{"formula": "clean (0001) surface of Ru", "case": "reaction WCl5 → WCl4* + Cl* (dissociative adsorption), slab model with a 1.01 nm² lateral cell", "xc": "r2SCAN+rVV10", "remark": "this method missed its lab check on barriers", "energy barrier measured from the adsorbed state [eV]": 0.18, "E_TS − E(separated reactants) [eV]": -5.16}
{"formula": "m-hafnium(IV) oxide", "case": "pair made of titanium on the hafnium site and a native oxygen interstitial, most stable configuration of each charge state", "xc": "r²SCAN", "remark": "not checked against measurements", "(+1/0) CTL above the VBM [eV]": 0.54, "pressure coefficient of the (+1/0) transition level relative to the valence band maximum [meV/GPa]": -36, "pressure derivative of the (+1/0) level depth below the conduction-band minimum [meV/GPa]": 42}
{"formula": "adsorbed HfBr4 on CH3-terminated amorphous SiO2, with 4.1 CH3 per nm² bonded to surface Si", "case": "non-dissociative adsorption, θ = 0.69 nm⁻²", "xc": "r2SCAN+rVV10", "remark": "one small patch, and a learned potential made the glass", "Bader charge on the adsorbate (net, positive for electron loss) [e]": -0.04, "vacuum level shift upon adsorption [eV]": 1.10}
{"formula": "β-Si3N4(0001) with a NH2 coverage of 6.0 nm⁻² and a NH coverage of 6.0 nm⁻²", "case": "etch step (*N)2SiF2 + H2(g) → (*N)SiHF2 + *NH (H2 breaking the Si-N back bond; once the site has reacted with 1 HF; the site also has a dative bond to *NH2), periodic surface cell, 1.50 nm² in area", "xc": "r2SCAN+rVV10", "remark": "other bonds change too", "new Si–H bond length in the product [Å]": 1.46, "new N–H bond length in the product [Å]": 1.01}
{"formula": "reaction Ni(acac)2(g) + 2/3 Si3H8(g) → NiSi2(s) + 3 C2H2(g) + 4 CO(g) + 20/3 H2(g)", "case": "acac: acetylacetonate", "xc": "optB88-vdW//rev-vdW-DF2", "remark": "this method missed its lab check, putting depositions too far uphill", "reaction energy without zero-point or thermal corrections [eV]": 11.78, "free energy change of the reaction at 200 °C, 1 bar of each gas [eV]": 2.35, "free energy change of the reaction at 300 °C, 1 bar of each gas [eV]": 0.69, "free energy change of the reaction at 400 °C, 1 bar of each gas [eV]": -0.97}
{"formula": "anatase TiO2 with 1 Zn for Ti and 1 W for Ti in 8 formula units", "case": "lowest arrangement found, stress-free, space group P-42m, the ideal anatase cell's axes a ≤ b", "xc": "LDA", "remark": "not checked against measurements", "lattice constant a [Å]": 3.744, "lattice parameter b [Å]": 3.744, "c [Å]": 9.664, "cell volume divided by the number of formula units [Å³]": 33.86}
{"formula": "unimolecular gas-phase decomposition of Cu(NH3) to Cu + NH3", "xc": "ωB97M-V//ωB97X-D3(BJ)", "remark": "not checked against measurements", "bond dissociation energy at 0 K [eV]": 0.52}
{"formula": "NH3* + F* → NH2* + HF* on Mo(110)", "xc": "harmonic transition-state theory on optB88-vdW//rev-vdW-DF2", "remark": "the same calculation in rev-vdW-DF2 missed its lab check on barriers", "200 °C forward rate constant per site at unit coverages, log10(k/s⁻¹)": 2.1, "300 °C forward rate constant per site at unit coverages, log10(k/s⁻¹)": 3.9, "400 °C forward rate constant per site at unit coverages, log10(k/s⁻¹)": 5.1, "log₁₀(k_−1/s⁻¹), reverse step, per site with θ = 1 for each reacting adsorbate, T = 300 °C": 10.8}
{"formula": "amorphous InGaZnO4", "case": "Zn atom (neighbours O at 1.89, 1.95 and 2.04 Å; H at 1.74 Å; nearest metal Ga at 3.02 Å; 1.74 Å from the defect) at an O vacancy holding one H (charge -1; as H on metal; the missing O was bonded to 1 In and 2 Zn; nearest metals Zn at 1.9 Å, In at 2.2 Å, Zn at 2.4 Å, Ga at 3.0 Å and Zn at 3.5 Å)", "xc": "r²SCAN", "remark": "not checked against measurements; a learned potential made the glass; metals trap two of the electrons, and in HSE06 such forms are almost never as stable as charge +1; without the cell's charged background, about 0.2 eV higher per unit of positive charge; with the core hole its sign may differ", "Zn 1s XPS binding energy shift (initial-state approximation) referenced to the mean of all Zn sites in the defect-free film [eV]": 0.49, "initial-state Zn 1s core-level binding energy shift relative to the same atom in the defect-free structure [eV]": 0.90}
{"formula": "P on the Si site at the (101) twin boundary in MnP-type NiSi", "case": "solute concentration at the boundary of 1 atom/1.01 nm²", "xc": "RPBE", "remark": "not checked against measurements; the fracture surfaces are metastable", "Rice-Wang strengthening energy per solute atom (positive = strengthening, negative = embrittling), solute in its most stable site on either fracture surface [eV]": -0.88}
{"formula": "MgCl2(10-14) surface", "case": "reaction Mg* + Cl* + CH4(g) → Mg(CH3)* + HCl(g) at a top Mg atom (originally bonded to 5 Cl), periodic surface cell, 1.56 nm² in area", "xc": "r2SCAN+rVV10", "remark": "not checked against measurements", "ligand-uptake reaction energy [eV]": 2.84}
{"formula": "the gas-phase ion-pair formation e⁻ + SiBr(NMe2)3 → SiBr(NMe2)2⁺ + NMe2⁻ + e⁻", "xc": "ωB97M-V//ωB97X-D3(BJ)", "remark": "not checked against measurements", "minimum energy thermochemically required for the reaction at 0 K [eV]": 9.46}